First-principles data

HSE06 ΔSCF on r2SCAN+rVV10 geometries run on a-InGaZnO₄ functionalized with OH at 6.9 groups/nm², surface Ga atom (bonded to 3 O, and to C of the adsorbate; 1.1 Å below the adsorbate-free surface's top heavy atom) beside intact adsorbed CF2, θ = 0.86 nm⁻² (remark: its lab check passed, but had no case like this; one small patch, and a learned potential made the glass; the surface is metastable, as it has a lower form; a bond of the surface opens) finished: Ga 2p3/2 binding energy shift relative to the substrate peak = 0.41 eV